[DFT (r2SCAN)] Mg2Pd2Pt3 [C2/m]: Pd quadrupolar coupling constant CQ (absolute value) = 64.3 MHz, highest ν_NQR(Pd) = 19.2 MHz
[DFT (r2SCAN)] Mg₂Ni₅B₂As [P4/mbm]: B quadrupolar coupling constant CQ (absolute value) = 0.515 MHz, highest ν_NQR(B) = 0.265 MHz, As-site Vzz = 5.87 ×10²¹ V/m², EFG asymmetry parameter η at the As site = 0.00, As quadrupolar coupling constant CQ (absolute value) = 44.1 MHz, highest ν_NQR(As) = 22.1 MHz
[DFT (r2SCAN)] ZrIrPdCu [Pmmm]: Pd quadrupolar coupling constant CQ (absolute value) = 137 MHz, highest ν_NQR(Pd) = 38.7 MHz, Cu-site Vzz = -2.46 ×10²¹ V/m², EFG asymmetry parameter η at the Cu site = 0.74, Cu quadrupolar coupling constant CQ (absolute value) = 13.1 MHz, highest ν_NQR(Cu) = 7.11 MHz
[r2SCAN+rVV10] RbBi₂CuBr₈ [P-1]: Bi quadrupolar coupling constant CQ (absolute value) = 312 MHz, highest ν_NQR(Bi) = 51.8 MHz, Cu-site Vzz = -8.15 ×10²¹ V/m², EFG asymmetry parameter η at the Cu site = 0.19, Cu quadrupolar coupling constant CQ (absolute value) = 43.3 MHz, highest ν_NQR(Cu) = 21.8 MHz
[r2SCAN+U+rVV10] TlWOCl₄ [C2/m]: O quadrupolar coupling constant CQ (absolute value) = 0.865 MHz, highest ν_NQR(O) = 0.257 MHz
[DFT (r2SCAN)] ThMn4Al8 [I4/mmm]: Mn quadrupolar coupling constant CQ (absolute value) = 22.9 MHz, highest ν_NQR(Mn) = 6.44 MHz
[DFT (r2SCAN)] Nb2Ni2Rh [P4/mbm]: Ni quadrupolar coupling constant CQ (absolute value) = 24.7 MHz, highest ν_NQR(Ni) = 12.7 MHz, Rh-site Vzz = 6.88 ×10²¹ V/m², EFG asymmetry parameter η at the Rh site = 0.00
[r2SCAN+rVV10] CsK₂Cu₃P₂ [R-3m]: K quadrupolar coupling constant CQ (absolute value) = 1.38 MHz, highest ν_NQR(K) = 0.690 MHz, Cu-site Vzz = -10.0 ×10²¹ V/m², EFG asymmetry parameter η at the Cu site = 0.02, Cu quadrupolar coupling constant CQ (absolute value) = 53.3 MHz, highest ν_NQR(Cu) = 26.6 MHz
[DFT (r2SCAN)] TlUSbO6 [Imma]: Sb quadrupolar coupling constant CQ (absolute value) = 32.6 MHz, highest ν_NQR(Sb) = 8.94 MHz
[DFT (r2SCAN)] Ni2PdZn8 [Cmmm]: Pd quadrupolar coupling constant CQ (absolute value) = 74.6 MHz, highest ν_NQR(Pd) = 22.0 MHz
[DFT (r2SCAN)] breithauptite (nickel monoantimonide): Sb quadrupolar coupling constant CQ (absolute value) = 116 MHz, highest ν_NQR(Sb) = 34.9 MHz
[DFT (r2SCAN)] ScNbNi₂Sn₂ [Pmn2₁]: Nb quadrupolar coupling constant CQ (absolute value) = 17.0 MHz, highest ν_NQR(Nb) = 2.82 MHz
[r2SCAN+rVV10] KNa₂ScI₆ [R3]: Sc quadrupolar coupling constant CQ (absolute value) = 0.827 MHz, highest ν_NQR(Sc) = 0.177 MHz
[DFT (r2SCAN)] CuZn2GaSe4 [R3m]: Ga quadrupolar coupling constant CQ (absolute value) = 5.11 MHz, highest ν_NQR(Ga) = 2.56 MHz
[DFT (r2SCAN)] CaLaNi₂Ge₄ [Amm2]: La quadrupolar coupling constant CQ (absolute value) = 23.3 MHz, highest ν_NQR(La) = 4.52 MHz
[DFT (r2SCAN)] CaCo2Ga2B [P4/mmm]: Co quadrupolar coupling constant CQ (absolute value) = 39.5 MHz, highest ν_NQR(Co) = 8.31 MHz, Ga-site Vzz = -1.90 ×10²¹ V/m², EFG asymmetry parameter η at the Ga site = 0.00, Ga quadrupolar coupling constant CQ (absolute value) = 7.87 MHz, highest ν_NQR(Ga) = 3.94 MHz
[r2SCAN+U] Mn3B7O13I [F-43c]: I quadrupolar coupling constant CQ (absolute value) = 7.80 MHz, highest ν_NQR(I) = 2.34 MHz
[DFT (r2SCAN)] La₃Ru₂ [R-3c]: Ru quadrupolar coupling constant CQ (absolute value) = 66.4 MHz, highest ν_NQR(Ru) = 19.9 MHz
[r2SCAN+rVV10] NaSrYCl₆ [P-31c]: Sr quadrupolar coupling constant CQ (absolute value) = 21.9 MHz, highest ν_NQR(Sr) = 3.65 MHz, Y-site Vzz = 1.40 ×10²¹ V/m², EFG asymmetry parameter η at the Y site = 0.00, Cl-site Vzz = -4.32 ×10²¹ V/m², EFG asymmetry parameter η at the Cl site = 0.69
[r2SCAN+U] LiAlVF6 [P-31c]: Al quadrupolar coupling constant CQ (absolute value) = 1.40 MHz, highest ν_NQR(Al) = 0.421 MHz, V-site Vzz = 1.31 ×10²¹ V/m², EFG asymmetry parameter η at the V site = 0.00, V quadrupolar coupling constant CQ (absolute value) = 1.65 MHz, highest ν_NQR(V) = 0.354 MHz
[DFT (r2SCAN)] Ba₇Bi(BO₃)₆ [R-3]: B quadrupolar coupling constant CQ (absolute value) = 2.95 MHz, highest ν_NQR(B) = 1.50 MHz
[r2SCAN+rVV10] Al₂S₂IBr [Cm]: Br quadrupolar coupling constant CQ (absolute value) = 238 MHz, highest ν_NQR(Br) = 120 MHz
[DFT (r2SCAN)] Hf₂NbRu₅B₂ [P4/mbm]: Nb quadrupolar coupling constant CQ (absolute value) = 6.91 MHz, highest ν_NQR(Nb) = 1.15 MHz, B-site Vzz = 0.04 ×10²¹ V/m², EFG asymmetry parameter η at the B site = 0.78, B quadrupolar coupling constant CQ (absolute value) = 0.041 MHz, highest ν_NQR(B) = 0.022 MHz
[DFT (r2SCAN)] Na₂CaMgF₆ [P2₁/c]: Ca quadrupolar coupling constant CQ (absolute value) = 1.30 MHz, highest ν_NQR(Ca) = 0.269 MHz, Mg-site Vzz = -0.40 ×10²¹ V/m², EFG asymmetry parameter η at the Mg site = 0.93, Mg quadrupolar coupling constant CQ (absolute value) = 1.94 MHz, highest ν_NQR(Mg) = 0.518 MHz